First-principles data

H-terminated Si(100)-(2×1) (one H per dimer atom), band of the umbrella of CH3 bonded to Al (2 modes per cell) at the reacting site after the step Si-H* + AlMe3 → Si-AlMe2* + CH4, slab model with a cell area of 1.2 nm² by r2SCAN+rVV10 (remark: not checked against measurements; this method's intensities are noisy on Si and Ge, and weak ones by twofold or more; the product may have lower forms) => IR intensity per cell from the dynamic dipole normal to the surface 12 km/mol